First-principles data

CuPt-ordered AsGa₂P | GFN1-xTB (tight binding) | volume 23.2 Å^3/atom
BCl₅GeH₃NSi (P2₁/m), at 1 GPa | r2SCAN+D3(BJ) | volume 18.2 Å^3/atom
MgS₄Se₄Zn₇ (P3m1) | DFT-r2SCAN | volume 21.6 Å^3/atom
C₄Cl₃CoO₄Si (R3) | rVV10 | volume 18.7 Å^3/atom
intermetallic FePd₃Pt₅ (Imm2), spins alternating (110) planes | DFT-r2SCAN | volume 14.9 Å^3/atom
intermetallic MnPd₂PtNi₄ (P4/mmm) | DFT (LDA) | volume 12.0 Å^3/atom
GST124 (GeSb₂Te₄) (I-4m2) | DFT-PBEsol | volume 30.7 Å^3/atom
lanthanum osmium gallium carbide LaOs₂Ga₂C (P4/mmm) | DFT (LDA) | volume 15.5 Å^3/atom